{"formula": "clean InP(110) surface with an adsorbed Mg_5 cluster", "case": "lowest total energy among the structures sampled, no cluster-surface reaction", "xc": "DFT (PBEsol)", "remark": "the same calculation in r2SCAN+rVV10 missed its lab check; the intact adatom is only metastable; a larger cell may hold a lower, longer shape; rests on an intact structure that is metastable against reacting with the surface; the flat form isn't level", "energy to detach one atom as an isolated adatom [eV]": 0.57}
{"formula": "Ta_6 cluster supported on a MoSe₂ monolayer", "case": "lowest total energy among the structures sampled, no cluster-surface reaction", "xc": "rev-vdW-DF2", "remark": "the same calculation in r2SCAN+rVV10 missed its lab check; a larger cell may hold a lower, longer shape; rests on an intact structure that is metastable against reacting with the surface", "energy to detach one atom as an isolated adatom [eV]": 4.87}
{"formula": "supported In_3 cluster on NH₂- and NH-covered β-Si₃N₄(10-10) (4.5 and 4.5 per nm², respectively)", "case": "lowest total energy among the structures sampled, no cluster-surface reaction", "xc": "DFT (PBEsol)", "remark": "the same calculation in r2SCAN+rVV10 missed its lab check; may include a change of the surface itself; the flat form isn't level", "energy to detach one atom as an isolated adatom [eV]": 1.48}
{"formula": "Mn_n cluster (n = 5) on a clean wurtzite ZnO(10-10) slab", "case": "lowest total energy among the structures sampled, no cluster-surface reaction", "xc": "rev-vdW-DF2", "remark": "the same calculation in r2SCAN+rVV10 missed its lab check; the intact adatom is only metastable; rests on an intact structure that is metastable against reacting with the surface; the flat form isn't level", "energy to detach one atom as an isolated adatom [eV]": 0.24}